{"formula": "amorphous oxide with a metal composition of In:Ga:Zn = 1:3:2", "case": "O atom (bonded to 2 Ga and 1 Zn; 2.50 Å from the defect) at an O vacancy holding two H (charge 0; as two H on metals; the missing O was bonded to 2 In and 1 Ga; nearest metals In at 1.8 Å, Ga at 1.8 Å, In at 2.3 Å, Ga at 3.1 Å and Ga at 3.2 Å)", "xc": "r²SCAN", "remark": "not checked against measurements; a learned potential made the glass; with the core hole its sign may differ", "initial-state O 1s binding-energy shift (relative to its element's mean in the defect-free film) [eV]": 0.26, "initial-state O 1s binding-energy shift (relative to the same atom without the defect) [eV]": -0.08}
{"formula": "amorphous InGaZnO4 (cooled at 3 K/ps)", "case": "O atom (bonded to 1 In and 3 Ga; 3.57 Å from the defect) at an O vacancy holding two H (charge 0; as two H on metals; the missing O was bonded to 3 In and 1 Zn; nearest metals Zn at 1.9 Å, In at 2.2 Å, In at 2.2 Å, In at 2.3 Å and Ga at 3.1 Å)", "xc": "r²SCAN", "remark": "not checked against measurements; a learned potential made the glass; with the core hole its sign may differ", "initial-state O 1s binding-energy shift (relative to its element's mean in the defect-free film) [eV]": -0.21, "initial-state O 1s binding-energy shift (relative to the same atom without the defect) [eV]": 0.03}
{"formula": "amorphous In-Ga oxide (In:Ga = 1:1)", "case": "O atom (bonded to 1 In and 2 Ga; 3.26 Å from the defect) at an O vacancy holding one H (charge +1; as H on metal; the missing O was bonded to 3 In and 1 Ga; nearest metals Ga at 1.8 Å, In at 2.3 Å, In at 2.4 Å, Ga at 3.2 Å and In at 3.3 Å)", "xc": "r²SCAN", "remark": "not checked against measurements; a learned potential made the glass; without the cell's charged background, about 0.2 eV higher per unit of positive charge; with the core hole its sign may differ", "initial-state O 1s binding-energy shift (relative to its element's mean in the defect-free film) [eV]": -0.20, "initial-state O 1s binding-energy shift (relative to the same atom without the defect) [eV]": -0.21}
{"formula": "amorphous oxide with a metal composition of In:Ga:Zn = 3:1:2", "case": "O atom (bonded to 2 In and 1 Zn; 3.23 Å from the defect) at interstitial H (charge +1; as a hydroxyl; nearest metals Zn at 2.3 Å, Zn at 2.3 Å, Zn at 2.5 Å, In at 2.6 Å and In at 2.7 Å)", "xc": "r²SCAN", "remark": "not checked against measurements; a learned potential made the glass; without the cell's charged background, about 0.2 eV higher per unit of positive charge; with the core hole its sign may differ", "initial-state O 1s binding-energy shift (relative to its element's mean in the defect-free film) [eV]": -0.34, "initial-state O 1s binding-energy shift (relative to the same atom without the defect) [eV]": -0.03}
{"formula": "amorphous In2O3", "case": "O atom (bonded to 4 In; 3.73 Å from the defect) at interstitial H (charge -1; as a hydroxyl; nearest metals In at 2.6 Å, In at 2.7 Å, In at 2.7 Å, In at 3.2 Å and In at 3.2 Å)", "xc": "r²SCAN", "remark": "not checked against measurements; a learned potential made the glass; it may ionize in a larger cell; metals trap two of the electrons, and in HSE06 such forms are almost never as stable as charge +1; includes a lasting rearrangement of the glass; without the cell's charged background, about 0.2 eV higher per unit of positive charge; with the core hole its sign may differ", "initial-state O 1s binding-energy shift (relative to its element's mean in the defect-free film) [eV]": 0.04, "initial-state O 1s binding-energy shift (relative to the same atom without the defect) [eV]": -0.08}
{"formula": "amorphous In-Ga oxide (In:Ga = 1:5)", "case": "O atom (bonded to 3 Ga; 3.00 Å from the defect) at an O vacancy holding one H (charge +1; as H on metal; the missing O was bonded to 3 Ga; nearest metals Ga at 2.0 Å, Ga at 2.2 Å, Ga at 2.7 Å, Ga at 3.0 Å and Ga at 3.3 Å)", "xc": "r²SCAN", "remark": "not checked against measurements; a learned potential made the glass; includes a lasting rearrangement of the glass; without the cell's charged background, about 0.2 eV higher per unit of positive charge; with the core hole its sign may differ", "initial-state O 1s binding-energy shift (relative to its element's mean in the defect-free film) [eV]": 0.45, "initial-state O 1s binding-energy shift (relative to the same atom without the defect) [eV]": 0.58}
{"formula": "amorphous In-Ga-Zn oxide (In:Ga:Zn = 3:1:1)", "case": "O atom (bonded to 2 In and 2 Ga; to 2 In and 1 Ga without the defect; 3.57 Å from the defect) at interstitial H (charge -1; as H on metal; nearest metals Ga at 1.7 Å, In at 1.8 Å, Zn at 2.7 Å, In at 3.2 Å and In at 3.3 Å)", "xc": "r²SCAN", "remark": "not checked against measurements; a learned potential made the glass; usually not the lowest form at this charge; without the cell's charged background, about 0.2 eV higher per unit of positive charge; with the core hole its sign may differ", "initial-state O 1s binding-energy shift (relative to its element's mean in the defect-free film) [eV]": 0.51, "initial-state O 1s binding-energy shift (relative to the same atom without the defect) [eV]": -0.12}
{"formula": "amorphous oxide with a metal composition of In:Ga:Zn = 2:1:2", "case": "O atom (bonded to 1 In, 1 Ga and 2 Zn; 1.99 Å from the defect) at an O vacancy (charge +2; the missing O was bonded to 2 In, 1 Ga and 1 Zn; nearest metals Zn at 2.0 Å, Ga at 2.4 Å, In at 2.4 Å, In at 2.4 Å and Zn at 3.2 Å)", "xc": "r²SCAN", "remark": "not checked against measurements; a learned potential made the glass; includes a lasting rearrangement of the glass; without the cell's charged background, about 0.2 eV higher per unit of positive charge; with the core hole its sign may differ", "initial-state O 1s binding-energy shift (relative to its element's mean in the defect-free film) [eV]": 0.85, "initial-state O 1s binding-energy shift (relative to the same atom without the defect) [eV]": 0.60}
{"formula": "amorphous oxide with a metal composition of In:Ga:Zn = 2:1:1", "case": "O atom (neighbours Ga at 1.87 Å (which has 5 O), In at 2.06 Å (6 O), In at 2.10 Å (5 O)), defect-free, quenched sample 3", "xc": "r²SCAN", "remark": "not checked against measurements; a learned potential made the glass", "initial-state O 1s binding-energy shift (relative to its element's mean in the defect-free film) [eV]": -0.32}
{"formula": "amorphous Ga-Zn oxide (Ga:Zn = 1:1)", "case": "O atom (bonded to 1 Ga and 3 Zn; 3.39 Å from the defect) at interstitial H (charge -1; as H on metal; nearest metals Zn at 1.6 Å, Ga at 2.6 Å, Zn at 2.6 Å, Zn at 3.0 Å and Ga at 3.1 Å)", "xc": "r²SCAN", "remark": "not checked against measurements; a learned potential made the glass; usually not the lowest form at this charge; without the cell's charged background, about 0.2 eV higher per unit of positive charge; with the core hole its sign may differ", "initial-state O 1s binding-energy shift (relative to its element's mean in the defect-free film) [eV]": 0.05, "initial-state O 1s binding-energy shift (relative to the same atom without the defect) [eV]": -0.04}
{"formula": "amorphous oxide with a metal composition of In:Ga:Zn = 2:3:1", "case": "O atom (bonded to 1 In and 2 Ga; 3.54 Å from the defect) at an O vacancy holding one H (charge +1; as H on metal; the missing O was bonded to 1 In and 2 Ga; nearest metals Ga at 2.0 Å, In at 2.0 Å, Ga at 2.4 Å, Ga at 3.5 Å and Zn at 3.5 Å)", "xc": "r²SCAN", "remark": "not checked against measurements; a learned potential made the glass; without the cell's charged background, about 0.2 eV higher per unit of positive charge; with the core hole its sign may differ", "initial-state O 1s binding-energy shift (relative to its element's mean in the defect-free film) [eV]": -0.09, "initial-state O 1s binding-energy shift (relative to the same atom without the defect) [eV]": 0.08}
{"formula": "amorphous indium gallium oxide with an atomic In:Ga ratio of 1:2", "case": "O atom (bonded to 3 In and 1 Ga; 3.49 Å from the defect) at interstitial H (charge -1; as a hydroxyl; nearest metals Ga at 2.3 Å, Ga at 2.6 Å, Ga at 2.7 Å, In at 2.8 Å and Ga at 3.1 Å)", "xc": "r²SCAN", "remark": "not checked against measurements; a learned potential made the glass; metals trap two of the electrons, and in HSE06 such forms are almost never as stable as charge +1; includes a lasting rearrangement of the glass; without the cell's charged background, about 0.2 eV higher per unit of positive charge; with the core hole its sign may differ", "initial-state O 1s binding-energy shift (relative to its element's mean in the defect-free film) [eV]": 0.10, "initial-state O 1s binding-energy shift (relative to the same atom without the defect) [eV]": -0.37}